DFT results

With r²SCAN+rVV10 on rev-vdW-DF2 geometries, we obtain for an ordered monolayer of the phosphonic acid C6H7O3P (R-PO(OH)2 → RPO3H* + ½ H2, R = phenyl) on Mo(110) (clean surface) (grafting density 4.09 molecules/nm², 2 per simulation cell) (remark: this kind of calculation missed its lab check; such changes were mostly too negative) a change in work function on coating of -2.79 eV.
Calculations on an ordered monolayer of the amine C18H39N (R-NH2 → RNH2*, R = octadecyl) on Cu(100) (clean surface) (grafting density 4.51 molecules/nm², 2 per simulation cell) with BEEF-vdW on rev-vdW-DF2 geometries (remark: this kind of calculation missed its lab check; such changes were mostly too negative) yield a change in work function on coating of -2.61 eV.
With r²SCAN+rVV10 on rev-vdW-DF2 geometries, we obtain for an ordered monolayer of the phosphonic acid C10H6F17O3P (R-PO(OH)2 → RPO3H* + H*, R = 1H,1H,2H,2H-perfluorodecyl, H* on a surface anion) on unmodified HfO2(001) in the monoclinic phase (grafting density 3.79 molecules/nm², 1 per simulation cell) (remark: this kind of calculation missed its lab check; such changes were mostly too negative; includes a rearrangement of the surface) a change in work function on coating (the step in the vacuum level, with no band bending) of 0.13 eV.
With BEEF-vdW on rev-vdW-DF2 geometries, we obtain for an ordered monolayer of the alkyne C20H38 (R-C≡CH → RCC* + ½ H2, R = octadecyl) on Ru(0001) (clean surface) (grafting density 3.97 molecules/nm², 1 per simulation cell) (remark: this kind of calculation missed its lab check; such changes were mostly too negative) a change in work function on coating of -1.12 eV.